Task: estimate the DD-PBE0 on HSE06 geometries result for Ir at an interstitial site in wurtzite GaN (charge +2, spin 1/2, about Cs symmetry, nucleus: Ga with 4 N at 1.90 to 1.92 Å, 3.49 Å from the atom with the most spin) (remark: this charge is never the stable one; the isotropic part lacks core polarization).
Answer: Fermi contact term for ⁶⁹Ga 3.60 MHz and b(⁶⁹Ga) (axial hf term, A∥ = a + 2b) 5.84 MHz

Q: What does hybrid DFT (HSE06) give for Hf at the Ga position next to Zn at the Ga position in β-Ga2O3 (charge +1, spin 1/2, on the Ga site with 4 O at a mean 1.84 Å and the Ga site with 6 O at a mean 2.00 Å, about C1 symmetry, nucleus: Ga with 4 O at 1.82 to 1.87 Å, 3.19 Å from the atom with the most spin) (remark: the isotropic part lacks core polarization)?
A: The Fermi contact term for ⁶⁹Ga is -28.8 MHz and the b(⁶⁹Ga) (axial hf term, A∥ = a + 2b) is 0.60 MHz.